Calculated properties

r2SCAN predicts that Ca4PdAu3Al4Ge4 (R3m) has a density of states within about 0.4 eV of the Fermi level of 0.243 states/eV per atom.

r2SCAN predicts that the neutral Sr vacancy in Sr3AlO (Pm-3m) (40-atom cell) has a density of states within about 0.4 eV of the Fermi level of 0.693 states/eV per atom.

SCAN+rVV10 predicts that the neutral Mg vacancy in Mg2Sc2Cu (I4/mmm) (25-atom cell) (remark: doubtful: the average over energy may be far from the value at the Fermi level itself, and can even change the other way) has a density of states within about 0.4 eV of the Fermi level of 0.766 states/eV per atom.

HSE06 gives TiRhCu (I4mm) a density of states within about 0.4 eV of the Fermi level of 0.253 states/eV per atom.